First-principles data

[r²SCAN] Ho5Ge3C (P63/mcm): unscreened plasma energy of free electrons = 1.97 eV, least unscreened plasma energy over polarisations = 1.16 eV, lowest plasmon = 15.56 eV, sunlight absorbed by an opaque piece = 53 %, daylight through a 10 nm film = 30 %, width of hyperbolic range = 0.00 eV
[r²SCAN] Sc6NbTe2 (P-62m): unscreened plasma energy of free electrons = 1.92 eV, least unscreened plasma energy over polarisations = 1.73 eV, lowest plasmon = 15.30 eV, plasmonic quality −ε1/ε2 at 633 nm = 0.17, sunlight absorbed by an opaque piece = 47 %, daylight through a 10 nm film = 28 %
[r²SCAN] Ir2AgZn3 (Cmmm, orthorhombic): unscreened plasma energy of free electrons = 4.91 eV, least unscreened plasma energy over polarisations = 4.41 eV, lowest plasmon = 18.71 eV, plasmonic quality −ε1/ε2 at 633 nm = 0.04, sunlight absorbed by an opaque piece = 42 %, daylight through a 10 nm film = 23 %
[r2SCAN+rVV10] Y5CuTe4 (I4/m, tetragonal): unscreened plasma energy of free electrons = 1.81 eV, least unscreened plasma energy over polarisations = 1.58 eV, lowest plasmon = 15.61 eV, sunlight absorbed by an opaque piece = 59 %, daylight through a 10 nm film = 55 %, width of hyperbolic range = 0.00 eV
[r²SCAN] SrPt4Si12 (Im-3, cubic): unscreened plasma energy of free electrons = 3.99 eV, lowest plasmon = 17.46 eV, plasmonic quality −ε1/ε2 at 633 nm = 0.32, sunlight absorbed by an opaque piece = 37 %, daylight through a 10 nm film = 36 %, mean interband ε2 from 800 to 2500 nm = 51
[r²SCAN] Y4Pt2Zn5 (P2/m, monoclinic): unscreened plasma energy of free electrons = 3.84 eV, least unscreened plasma energy over polarisations = 3.32 eV, lowest plasmon = 12.97 eV, plasmonic quality −ε1/ε2 at 633 nm = 0.63, sunlight absorbed by an opaque piece = 34 %, daylight through a 10 nm film = 35 %
[r²SCAN] MgPdPt (P63/mmc, hexagonal): unscreened plasma energy of free electrons = 4.33 eV, least unscreened plasma energy over polarisations = 3.79 eV, plasmonic quality −ε1/ε2 at 633 nm = 0.15, sunlight absorbed by an opaque piece = 38 %, daylight through a 10 nm film = 25 %, width of hyperbolic range = 0.00 eV
[r²SCAN] CaRh2Al10 (Cmcm, orthorhombic): unscreened plasma energy of free electrons = 2.88 eV, least unscreened plasma energy over polarisations = 2.63 eV, lowest plasmon = 16.63 eV, sunlight absorbed by an opaque piece = 38 %, daylight through a 10 nm film = 12 %, width of hyperbolic range = 0.00 eV
[r²SCAN] Y4Pt3Cu (Pm, monoclinic): unscreened plasma energy of free electrons = 3.43 eV, least unscreened plasma energy over polarisations = 2.80 eV, lowest plasmon = 12.47 eV, plasmonic quality −ε1/ε2 at 633 nm = 0.17, sunlight absorbed by an opaque piece = 43 %, daylight through a 10 nm film = 36 %
[r²SCAN] VFe6Co (P4/mmm): unscreened plasma energy of free electrons = 4.61 eV, least unscreened plasma energy over polarisations = 4.40 eV, lowest plasmon = 7.07 eV, sunlight absorbed by an opaque piece = 39 %, daylight through a 10 nm film = 16 %, width of hyperbolic range = 0.00 eV
[r²SCAN] Ba4CaMg3 (Pmmm, orthorhombic): unscreened plasma energy of free electrons = 2.59 eV, least unscreened plasma energy over polarisations = 2.25 eV, lowest plasmon = 7.11 eV, plasmonic quality −ε1/ε2 at 633 nm = 0.48, sunlight absorbed by an opaque piece = 41 %, daylight through a 10 nm film = 44 %
[r²SCAN] ThIr2 (Fd-3m): unscreened plasma energy of free electrons = 4.12 eV, lowest plasmon = 14.41 eV, sunlight absorbed by an opaque piece = 40 %, daylight through a 10 nm film = 13 %, mean interband ε2 from 800 to 2500 nm = 40
[r²SCAN] Mg2Rh3Zn (Cmmm): unscreened plasma energy of free electrons = 6.55 eV, least unscreened plasma energy over polarisations = 6.27 eV, lowest plasmon = 15.57 eV, plasmonic quality −ε1/ε2 at 633 nm = 0.41, sunlight absorbed by an opaque piece = 32 %, daylight through a 10 nm film = 36 %
[r²SCAN] Cu4GaGe (Cmcm, orthorhombic): unscreened plasma energy of free electrons = 6.98 eV, least unscreened plasma energy over polarisations = 5.88 eV, lowest plasmon = 16.01 eV, plasmonic quality −ε1/ε2 at 633 nm = 1.0, sunlight absorbed by an opaque piece = 23 %, daylight through a 10 nm film = 27 %
[r²SCAN] ScCoAl4 (Cmcm, orthorhombic): unscreened plasma energy of free electrons = 4.26 eV, least unscreened plasma energy over polarisations = 2.69 eV, lowest plasmon = 16.18 eV, sunlight absorbed by an opaque piece = 40 %, daylight through a 10 nm film = 18 %, width of hyperbolic range = 0.00 eV
[r²SCAN] Sr2Cu4ZnGe3 (P-4m2, tetragonal): unscreened plasma energy of free electrons = 4.88 eV, least unscreened plasma energy over polarisations = 4.10 eV, lowest plasmon = 13.42 eV, plasmonic quality −ε1/ε2 at 633 nm = 0.57, sunlight absorbed by an opaque piece = 36 %, daylight through a 10 nm film = 37 %